{"formula": "InNi2Pt", "sg": "I-4m2, no. 119", "xc": "MS-PBEl", "density of states within about 0.2 eV of the Fermi level [states/eV per atom]": 1.312, "mean Fermi velocity [10⁵ m/s]": 2.318}
{"formula": "Pt2ZrSe4Te2", "sg": "P3m1, no. 156", "xc": "r²SCAN+rVV10", "density of states within about 0.2 eV of the Fermi level [states/eV per atom]": 0.183}
{"formula": "1T-PdSe2", "sg": "P-3m1, no. 164", "case": "+3.6% shear strain between [0001] and [1-100]", "xc": "OFR2", "density of states within about 0.2 eV of the Fermi level [states/eV per atom]": 0.397, "mean Fermi velocity [10⁵ m/s]": 5.347, "energy relative to the unstrained cell [meV/atom]": 1.675, "shear stress [GPa]": 0.789}
{"formula": "InPd4Mn3", "sg": "I4/mmm, no. 139", "case": "at 2 GPa", "xc": "DFT-PBEsol", "remark": "not the ground state", "density of states within about 0.2 eV of the Fermi level [states/eV per atom]": 0.486, "spin polarisation near the Fermi level [%]": -35.65, "largest spin moment on one atom [μB]": 3.856, "magnetocrystalline anisotropy (positive for an easy axis) [meV/atom]": -0.086, "magnetocrystalline anisotropy per volume (positive for an easy axis) [MJ/m³]": -0.930, "orbital moment of the most magnetic element [μB]": 0.012}
{"formula": "Ru3Ge", "sg": "Fm-3m, no. 225", "xc": "SCAN+rVV10", "density of states within about 0.2 eV of the Fermi level [states/eV per atom]": 0.947, "mean Fermi velocity [10⁵ m/s]": 2.807, "spin polarisation near the Fermi level [%]": 22.42, "largest spin moment on one atom [μB]": 1.581}
{"formula": "Al3SbSeS2", "sg": "Cm, no. 8", "case": "on the lattice of Al3AsSeS2", "xc": "r²SCAN+rVV10", "density of states within about 0.2 eV of the Fermi level [states/eV per atom]": 0.386}
{"formula": "ZrW3Si2", "sg": "Fmm2", "case": "on the lattice of ZrTa3Si2", "xc": "DFT-PBEsol", "density of states within about 0.2 eV of the Fermi level [states/eV per atom]": 0.831}
{"formula": "RhCu7", "sg": "P-6m2", "case": "at 2.5 GPa", "xc": "DFT-PBEsol", "density of states within about 0.2 eV of the Fermi level [states/eV per atom]": 0.401}
{"formula": "SbGaSe2Te", "sg": "R3m, no. 160", "case": "at 4 GPa", "xc": "rev-vdW-DF2", "remark": "doubtful: the average over energy may be far from the value at the Fermi level itself, and can even change the other way", "density of states within about 0.2 eV of the Fermi level [states/eV per atom]": 0.304}
{"formula": "Sn", "sg": "R-3m, no. 166", "xc": "rev-vdW-DF2", "density of states within about 0.2 eV of the Fermi level [states/eV per atom]": 0.565, "mean Fermi velocity [10⁵ m/s]": 11.93}
{"formula": "P2O2Se", "sg": "I4/mmm, no. 139", "xc": "vdW-DF-cx", "density of states within about 0.2 eV of the Fermi level [states/eV per atom]": 0.143}
{"formula": "PtAg", "sg": "R-3m", "case": "+0.5% biaxial strain in the (0001) plane", "xc": "DFT-PBEsol", "density of states within about 0.2 eV of the Fermi level [states/eV per atom]": 0.737, "mean Fermi velocity [10⁵ m/s]": 4.904, "energy relative to the unstrained cell [meV/atom]": 0.833, "mean in-plane stress, positive in tension [GPa]": 1.694}
{"formula": "Fe2YGeP", "sg": "I4mm, no. 107", "case": "+2.4% uniaxial strain along [110]", "xc": "DFT (LDA)", "density of states within about 0.2 eV of the Fermi level [states/eV per atom]": 0.540}
{"formula": "γ-Cu3Sn", "sg": "Fm-3m", "xc": "AM05", "density of states within about 0.2 eV of the Fermi level [states/eV per atom]": 0.210, "mean Fermi velocity [10⁵ m/s]": 12.44}
{"formula": "Ni3IrCa2P4", "sg": "P-4m2, no. 115", "xc": "DFT-r2SCAN", "density of states within about 0.2 eV of the Fermi level [states/eV per atom]": 0.532}
{"formula": "CuIr", "sg": "Pm-3m, no. 221", "xc": "revTPSS", "density of states within about 0.2 eV of the Fermi level [states/eV per atom]": 1.245, "mean Fermi velocity [10⁵ m/s]": 3.681, "spin polarisation near the Fermi level [%]": -6.37, "largest spin moment on one atom [μB]": 0.621}